First-principles data

| crystal | case | functional | remark | result |
|---|---|---|---|---|
| unsupported 8-cation-layer (011) slab cleaved from ferroelectric o-Hf₀.₅Zr₀.₅O₂ (Pca21) | [001] polar axis, Hf and Zr on alternating atomic planes, HCl adsorbed on both surfaces at 3 per 37 Å² each | r2SCAN+rVV10 | not checked against measurements; it may have no barrier to the lower form; only metastable | change from the bulk in the spacing between cation layers 3 and 4 (counted from the polarization's positive face) -0.2 %; change from the bulk in the spacing between cation layers 4 and 5 (counted from the polarization's positive face) 0.4 %; change from the bulk in the spacing between cation layers 5 and 6 (counted from the polarization's positive face) 2.1 %; change from the bulk in the spacing between cation layers 6 and 7 (counted from the polarization's positive face) 3.0 % |
| unsupported 6-cation-layer (001) slab cleaved from ferroelectric o-HfO₂ (Pca21) | [001] polar axis, 1×2 in-plane cell, 1 F⁻ per 52 Å² cell added to the positive side, each paired with one F replacing O on the negative side | r2SCAN+rVV10 | not checked against measurements | change from the bulk in the spacing between cation layers 3 and 4 (counted from the polarization's positive face) 0.8 %; change from the bulk in the spacing between cation layers 4 and 5 (counted from the polarization's positive face) 1.9 % |